DFT results

formula; space group; system; theory; remark; result
Y2Ir3Ga intermetallic; P63/mmc; -; HISS; -; electronic density of states near the Fermi level (within about 0.4 eV) 0.399 states/eV per atom
V13Pd3 intermetallic; Amm2; neutral vanadium vacancy (site 2 of 7), 32 atoms/cell; HISS; -; electronic density of states near the Fermi level (within about 0.4 eV) 0.669 states/eV per atom
magnesium zinc nitride Mg3ZnN; Pm-3m; -; MGGAC; -; electronic density of states near the Fermi level (within about 0.4 eV) 0.273 states/eV per atom
Ge1 Ni2 Pd2 Ru4 Si7; Cm; -; hybrid DFT (HSE06); -; "electronic density of states near the Fermi level (within about 0.4 eV) 0.196 states/eV per atom; mixing energy relative to Ru2PdNiGe4 and Ru2PdNiSi4 in the Pm structure 7.431 meV atom⁻¹"
IrPtCuAl intermetallic; F-43m; -; LAK; doubtful; electronic density of states near the Fermi level (within about 0.4 eV) 0.369 states/eV per atom
Ti2CoCu; Fm-3m; Cd substituting for Cu, 1 in 8; SG4; -; electronic density of states near the Fermi level (within about 0.4 eV) 1.212 states/eV per atom
Mg2ScPd intermetallic; Cmcm; titanium-for-scandium substitution, 1 of 6 replaced; AM05; -; electronic density of states near the Fermi level (within about 0.4 eV) 0.709 states/eV per atom
Hf6ZrC3N4; C2/m; neutral Hf vacancy (next to 6 C), 42-atom cell; DFT (r2SCAN); -; electronic density of states near the Fermi level (within about 0.4 eV) 0.220 states/eV per atom
TiAl3 intermetallic; I4/mmm; platinum-for-aluminum substitution (site 4 of 5), 8.33% Pt doping; DFT (LDA); -; electronic density of states near the Fermi level (within about 0.4 eV) 0.529 states/eV per atom
Fe2Sc4SiGe3; Cm; -; hybrid DFT (HSE06); -; "electronic density of states near the Fermi level (within about 0.4 eV) 0.397 states/eV per atom; spin polarization near the Fermi level 24.52 %; maximum local spin moment 2.745 Bohr magnetons"
Ti4Mo3Al9 intermetallic; P4/mmm; neutral titanium vacancy (site 3 of 3), 32 atoms/cell; DFT (PBEsol); -; electronic density of states near the Fermi level (within about 0.4 eV) 0.633 states/eV per atom
FeIr7 intermetallic; I4/mmm; ruthenium-for-iron substitution, 1 of 4 replaced; TM; -; "electronic density of states near the Fermi level (within about 0.4 eV) 0.904 states/eV per atom; spin polarization near the Fermi level 1.51 %; maximum local spin moment 2.916 Bohr magnetons"